DFT results

DFT (LDA) run on LiNiBC (space group P4/nmm), on the lattice of YNiBC finished: density of states within about 0.2 eV of the Fermi level = 0.670 states/eV per atom
PW91 run on SbGaP2 (space group R3m, #160) finished: density of states within about 0.2 eV of the Fermi level = 0.114 states/eV per atom
DFT-PBEsol run on ZrTa2C3 (zirconium tantalum carbide) (space group I4/mmm, #139) finished: density of states within about 0.2 eV of the Fermi level = 0.296 states/eV per atom, Drude plasma energy (mean over directions) = 6.692 eV, Drude plasma energy (in the basal plane) = 6.604 eV, Drude plasma energy (along c) = 6.867 eV, resistivity times mean free path, ρλ (mean over directions) = 9.153 10⁻¹⁶ Ω m², resistivity times mean free path, ρλ (in the basal plane) = 9.343 10⁻¹⁶ Ω m²
DFT-r2SCAN run on TaW2CN2 (space group P-6m2), on the lattice of TaNb2CN2 finished: density of states within about 0.2 eV of the Fermi level = 0.320 states/eV per atom
DFT-PBEsol run on WPtSi (space group F-43m) finished: density of states within about 0.2 eV of the Fermi level = 1.155 states/eV per atom, mean Fermi velocity = 2.877 10⁵ m/s, elastic constant C11 = 209.9 GPa, elastic constant C12 = 221.7 GPa, elastic constant C44 = -12.65 GPa
RPBE run on hcp Sr (space group P63/mmc) finished: density of states within about 0.2 eV of the Fermi level = 1.380 states/eV per atom, mean Fermi velocity = 2.555 10⁵ m/s
DFT-PBEsol run on delta-WC, +0.75% biaxial strain in the (10-10) plane finished: density of states within about 0.2 eV of the Fermi level = 0.143 states/eV per atom, Drude plasma energy (mean over directions) = 3.206 eV, resistivity times mean free path, ρλ (mean over directions) = 26.30 10⁻¹⁶ Ω m², energy relative to the unstrained cell = 3.137 meV/atom, mean in-plane stress, positive in tension = 6.580 GPa
DFT-r2SCAN run on MoNbSi (molybdenum niobium silicide) (space group P3m1, #156), on the lattice of TaNbSi finished: density of states within about 0.2 eV of the Fermi level = 0.614 states/eV per atom, mean Fermi velocity = 5.710 10⁵ m/s, Drude plasma energy (mean over directions) = 5.634 eV, Drude plasma energy (in the basal plane) = 5.746 eV, Drude plasma energy (along c) = 5.402 eV, resistivity times mean free path, ρλ (mean over directions) = 9.523 10⁻¹⁶ Ω m²